Calculated properties

Zn2SnO4 (P4122) doped to 1.5×10²¹ cm⁻³ with W on the Zn sublattice (6.25% of sites), ordered neutral dopants, site CN = 6 (O neighbors), undoped-host lattice (r2SCAN), site sym. 2, w/o SOC; TASK on r2SCAN geometries (remark: not checked against measurements); calculated mean energy of the majority-spin W d level in the gap (above the valence band edge) 2.72 eV; calculated bottom of the majority-spin W d level in the gap (above the valence band edge) 2.49 eV; calculated top of the majority-spin W d level in the gap (above the valence band edge) 2.87 eV; filling of the majority-spin W d level in the gap 100 %; share on W of the majority-spin W d level in the gap 78 %
CH3OH(ads) → CH2OH(ads) + H(ads) on Rh(211) at a Cl precoverage of 5.6 nm⁻², A = 1.07 nm²; r2SCAN+rVV10//rev-vdW-DF2 (remark: not checked against measurements; the slab's lower magnetic state isn't used); reaction energy (each species adsorbed separately) 0.19 eV
reaction Ru(Me-amd)2(CO)2* → Ru(Me-amd)2(CO)* + CO* on Al-terminated RuAl(100) precovered with 2.5 CH3 per nm², 1.61 nm² cell, Me-amd: N,N'-dimethylacetamidinate; RPBE//rev-vdW-DF2 (remark: the barrier may be far too high, as the path may not begin at the reactant's lowest pose; the saddle has no imaginary mode on a rigid slab; DFT didn't follow the whole path); activation barrier from the adsorbed reactant 1.55 eV; energy of the transition state less that on the clean surface, both relative to the gas 0.35 eV
regular Si-N bond near the nitridated SiO2/4H-SiC interface on either polar face of 4H-SiC, 0.3 Å into the amorphous SiO2 from interface 1, the Si face, (0001), of 4H-SiC against nitrided SiO2, total charge 0, reaction: Si-N + HF → Si-F + H-N; r2SCAN+rVV10 (remark: one path at one site in one model; an end point may not be fully relaxed; more than one step, with one saddle converged; not checked against measurements); energy of the transition state relative to the neutral site alone and HF in the gas 1.50 eV
rhombohedral AlLaO3 (space group R-3c), Sr dopant on a La site, most stable configuration of each charge state; HSE06 (remark: rough, as the host's stress is far from linear; the supercell may bias an open shell's anisotropy; not checked against measurements); transition level above the valence band top at a hydrostatic volume change of -1.5% (0/-1) 0.217 eV; transition level above the valence band top at a hydrostatic volume change of +1.5% (0/-1) 0.229 eV; transition level above the valence band top at +2% biaxial strain in the (001) plane (0/-1) 0.224 eV; transition level above the valence band top at -1% strain under uniaxial stress along [100] in the most favourable orientation (0/-1) 0.137 eV; transition level above the valence band top at +1% strain under uniaxial stress along [100] in the most favourable orientation (0/-1) 0.210 eV
amorphous Ga-Zn-O with Ga:Zn = 1:5, Ga atom (bonded to 4 O at 1.83 to 1.85 Å), defect-free, melt-quenched sample 3; LAK on r2SCAN geometries (remark: such values missed their lab check; a learned potential made the glass); quadrupole coupling C_Q of ⁷¹Ga 11.7 MHz
hydroxylated monoclinic HfO2(-111) slab carrying 2.3 bridging and 2.3 terminal OH groups per square nanometer, band of the Hf-O stretch of OH bonded to Al and Hf (one mode per cell) at the reacting site after the step O-H* + AlEt3 → O-AlEt2* + C2H6, simulation cell of 1.3 nm²; rev-vdW-DF2 (remark: not checked against measurements; the product may have lower forms); infrared intensity (per cell, field normal to the surface) 3.6 km/mol
H elimination from adsorbed Si3H8 to adsorbed SiH3SiHSiH3 on Si-terminated RhSi(011) (MnP-type, lattice axes b < a < c) carrying 10.1 F/nm², A = 1.58 nm²; RPBE//rev-vdW-DF2 (remark: the surface itself rearranges; the layer rearranges into a lower form than its reference; the layer has a lower arrangement that the search missed; counts from the reactant's rearranged layer; the top may be too high, as its layer is in a higher form than the reactant's; may include a further rebuilding of the surface; DFT didn't follow the whole path; the reactant is unbound in this method, so this means little); activation barrier from the adsorbed reactant 0.37 eV
the reaction RuOF4* + Zn* → RuOF3* + ZnF* on Ru(0001) precovered with 15.7 Zn per nm², 1.02 nm² cell; harmonic transition-state theory on optB88-vdW//rev-vdW-DF2 (remark: the same calculation in rev-vdW-DF2 missed its lab check on clean surfaces' barriers; an adsorbed state may be short-lived; the path may rise further; the barrier may be too low, as DFT didn't follow the whole path; a lower minimum lies just before the saddle; only an estimate, as no saddle converged; may be too fast, as any rise to the separated fragments isn't counted); log10 of the forward rate constant in s⁻¹ (200 °C, per site at unit coverages) 13.0; log10 of the forward rate constant in s⁻¹ (300 °C, per site at unit coverages) 13.1; log10 of the forward rate constant in s⁻¹ (400 °C, per site at unit coverages) 13.1
a-In–Ga–Zn–O with cation ratio In:Ga:Zn = 2:1:3, O atom (bonded to 4 Zn; 3.12 Å from the defect) at an O vacancy (charge 0; the missing O was bonded to 1 In, 1 Ga and 2 Zn; nearest metals Zn at 1.6 Å, Zn at 1.6 Å, In at 2.0 Å, Ga at 2.3 Å and Zn at 3.3 Å); r2SCAN (remark: such values missed their lab check; a learned potential made the glass); quadrupole coupling C_Q of ¹⁷O -2.86 MHz; field-gradient asymmetry η 0.21
O/Mo(110) (2×1), 0.5 ML in threefold hollow sites, band of the bend of SH bonded to three Mo (the lower in wavenumber of 2 such; one mode per cell) at the reacting site after the step H2S → SH* + H* (H2S dissociates at a bond to H), simulation cell of 1.1 nm²; rev-vdW-DF2 (remark: such values missed their lab check in r2SCAN+rVV10; the product may have lower forms); harmonic wavenumber 467 cm-1
surface reaction CH4(ads) → CH3(ads) + H(ads) on ScSi(010) with mixed Sc/Si termination (c < a < b); RPBE//rev-vdW-DF2; activation barrier from the adsorbed reactant 1.32 eV; energy of the transition state relative to the gas-phase reactant 1.37 eV
unsaturated bond on a Si atom bonded to three other Si atoms, close to the interface of SiO2 on Si(001), 0.7 Å into the Si from interface 2, total charge 0, reaction: Si-H + H2O → Si-OH + H2; HISS (remark: one path at one site in one model; not checked against measurements); energy of the initial state relative to the neutral passivated site alone and H2O in the gas -0.09 eV; energy of the transition state relative to the neutral passivated site alone and H2O in the gas 1.75 eV; energy of the final state relative to the neutral passivated site alone and H2O in the gas -0.24 eV
a shorted capacitor of polar (Pca21) Hf0.5Zr0.5O2 (001) between Ti-ended TiN(111) electrodes, 8 cation planes thick, ordered alloy, rock-salt TiN strained to fit the film, abrupt single-domain model, polarization counted from cubic fluorite, with 1/2 F added for each outermost cation at its top interface, polarized toward the top interface; PBEsol on r2SCAN+rVV10 geometries (remark: not checked against measurements; sensitive to spin; the reference film became distorted at an interface); shift of the top interface's electron barrier from the stoichiometric interface's 0.36 eV
4H-SiC, Mo dopant on a Si site, 4H structure, defect on Si_k with net charge +1 and 1 unpaired electron, carrier scattering not included, 1e20 defects per cm³, mean over crystal directions; PBEsol (partly with r2SCAN force constants) + T-matrix and Boltzmann transport (remark: the same calculation in r2SCAN missed its lab check on dopants that give free carriers; the defect's scattering is probably a little low; leaves out scattering by the defect's spin or reorientation; rough, as its electronic state depends on the k-points; the force constants are rough; sensitive to a small gap between the defect's levels); lattice thermal conductivity at 300 K (free paths limited by boundaries to 20 nm) 23.8 W/(m K); lattice thermal conductivity at 300 K (free paths limited by boundaries to 100 nm) 47.2 W/(m K); lattice thermal conductivity at 300 K (free paths limited by boundaries to 1000 nm) 73.9 W/(m K)
tetragonal (P42/nmc) Hf0.5Zr0.5O2 with Sc on 6.25% of the cation sites and P on 6.25% of the cation sites, stress-free, one quasi-random Hf14Zr14Sc2P2O64 cell; r2SCAN+rVV10 (remark: the tetragonal cell is distorted, and is tetragonal only on average; the cell is held, and may deform if free); effective polar phonon frequency 230 cm-1